DFT results

compound, space group, system, method, remark, result
OH overlayer on RuAl(110) with both Al and Ru exposed, -, 1.01 nm² cell, rev-vdW-DF2, the surface itself rearranges; at best metastable in rev-vdW-DF2; lies above a mixture of thinner and denser layers in rev-vdW-DF2, WF at 11.8 per nm² 3.66 eV; average net Bader charge on each adsorbate at 11.8 nm^-2 -0.76 e
"O adsorbed on clean Nb(110), coverage 3.3 nm⁻²", -, 0.92 nm² cell, r2SCAN+rVV10, this method missed its lab check on level shifts, φ 4.39 eV; work function change upon surface modification -0.30 eV
HfN, Fm-3m, "free-standing 2.99 nm thick (111) film, 23 atomic layers, both faces Hf-terminated", r²SCAN, this method missed its lab check on elements' work functions, electron work function 4.61 eV
Ti, P63/mmc, "free-standing 0.61 nm diameter [2-1-10] nanowire, 5 atoms per repeat", PBEsol on rescaled r2SCAN geometries, this method missed its lab check on elements' work functions; partly reconstructed from the ideal cut, electron work function 3.65 eV
adlayer of ZrCp on Al-terminated D023-ZrAl3(110), -, 1.47 nm² cell, rev-vdW-DF2, -, WF at 2.7 per nm² 4.02 eV; average net Bader charge on each adsorbate at 2.7 nm^-2 0.60 e; WF at 3.4 per nm² 3.93 eV; average net Bader charge on each adsorbate at 3.4 nm^-2 0.53 e; WF at 4.1 per nm² 2.99 eV; average net Bader charge on each adsorbate at 4.1 nm^-2 0.37 e
initially bare VN(100) with 6.0 N per nm² removed and 3 Cl put in place of each, -, 0.67 nm² cell, rev-vdW-DF2//r2SCAN+rVV10, "a rebuilt layer, which a real surface needn't reach; its electronic state is in doubt", φ 5.64 eV; work function change upon surface modification 1.60 eV
palladium silicide (Pd2Si), P-62m, "freestanding (10-10) thin film (t = 1.68 nm), 21 atomic layers, both faces Pd-terminated and cut 0.34 Å above the next Si layer", r²SCAN, this method missed its lab check on elements' work functions, electron work function 4.65 eV
dinickel silicide (Ni2Si), Pnma, "freestanding (100) thin film (t = 0.74 nm), 18 atomic layers, both faces Ni-terminated and cut 0.63 Å above the next Ni layer", RPBE on rescaled r2SCAN geometries, this method missed its lab check on elements' work functions, electron work function 4.52 eV